First-principles data

[RPBE] RhSi (Pnma), Ni on Si's site (remark: not checked against measurements; it's magnetic in only some functionals): ΔEf relative to the most stable Ni site (Rh-rich limit set by E_f = 0 for a native defect) = 0.00 eV, ΔEf relative to the most stable Ni site (Si-rich limit set by E_f = 0 for a native defect) = 4.46 eV, ΔEf relative to the most stable Ni site (midpoint chemical potentials) = 1.62 eV
[r²SCAN-D4/SMD//B3LYP-D4] HF2⁻-induced Si–N bond scission at the Si(NH2)2-NH unit of the silicon nitride model ring Si(NH2)2NH(SiH2NH)2 in water, microsolvated by 3 extra waters, 1 mol/L etchant, associative route (remark: this method missed its lab check; in ωB97M-V/SMD it lies below a neighboring minimum, so is no barrier from that side): ΔG of TS2 vs. separated reactants (H transfer, 25 °C) = 23.1 kJ mol⁻¹, G(TS3, H transfer) − G(isolated reactants) at 25 °C = 24.7 kJ mol⁻¹
[HSE06 hybrid DFT] La3HfBi5 (P63/mcm), r2SCAN structure (remark: without dispersion, so weakly bound layers or chains may lie too far apart): Fermi velocity averaged over the Fermi surface = 8.38 ×10⁵ m/s
[GGA-PBEsol] (Y, Ta) co-doped rutile TiO2 with 1 Y and 1 Ta on Ti sites in 16 formula units, space group Cm, lowest-energy configuration sampled, fully relaxed at zero pressure, a ≤ b in the parent rutile frame (remark: not checked against measurements; the rutile cell can't hold a distortion that may lower it): a = 4.632 Å, b-axis lattice constant = 4.632 Å, length of lattice vector c = 2.988 Å, V/Z = 32.05 Å³, largest absolute difference between a cell angle and 90° = 0.5 deg
[transition-state theory on r²SCAN+rVV10] amorphous HfO2 with 6.7 OH per 100 Å² of surface, reaction Hf(NO3)4 → Hf(NO3)3* + NO3*, 1.19 nm² supercell, gas pressure 10 Pa (remark: this method missed its lab check on sticking probabilities; a higher saddle may lie on the way; a lower, reacted state exists; one patch of a glass that a learned potential made; the product can fall back, so it assumes a further step that takes 1 s): log10 of the net rate per site in s⁻¹ at 150 °C, ignoring competing reactions = 3.7, log10 of the net rate per site in s⁻¹ at 250 °C, ignoring competing reactions = 3.2, log10 of the net rate per site in s⁻¹ at 350 °C, ignoring competing reactions = 2.9, log10 of the net rate per site in s⁻¹ at 450 °C, ignoring competing reactions = 2.4
[HSE06-D3(BJ)//r²SCAN+rVV10 with a ωB97M-V cluster correction] Ge(111) surface with each topmost Ge atom bonded to one H atom, etch step (*Ge)3GeF + H2O(g) → (*Ge)2GeF(OH) + *GeH (H2O breaking the Ge-Ge back bond), supercell cross-section 1.25 nm² (remark: not checked against measurements): adsorption energy ΔE_ads of the unreacted species (more negative = more strongly bound) = -0.30 eV, reaction energy from separated reactants to product = 0.59 eV
[harmonic transition-state theory on optB88-vdW//rev-vdW-DF2] reaction Rh(EtCp)(chd)* → Rh(cyclo[CH2CHCHCHCHCH])(EtCp)* + H* on Rh(111), chd: 1,3-cyclohexadiene (remark: the same calculation in rev-vdW-DF2 missed its lab check on barriers): log10(kf/s⁻¹) at 200 °C = 6.1, log10(kf/s⁻¹) at 300 °C = 7.3, log10(kf/s⁻¹) at 400 °C = 8.2, log10 of the reverse rate coefficient in s⁻¹ per surface site at 300 °C, for unit coverages of the reacting species = -11.7, log10 of the fraction of gas-phase collisions with the surface that lead to reaction at 300 °C = 0.0
[PBEsol + Landauer transport] bcc Mo(110) / 7.2 C atoms per nm² / hcp Ru(0001) junction, stacking from bottom to top, 14:15 coincidence cell, strain ≤ 1.4%, close-packed rows rotated by 11° from one crystal to the next (remark: the same calculation in r2SCAN missed its lab check on sharp joins of pure metals; an idealized interface; a lower structure may exist): AR = 1.15 fΩ m², electron reflection coefficient R (mean), bottom Mo side incidence = 55.9 %, average probability that an electron coming from the upper Ru is reflected = 67.5 %, Landauer conductance per unit area = 0.5378 ×10¹⁵ S/m²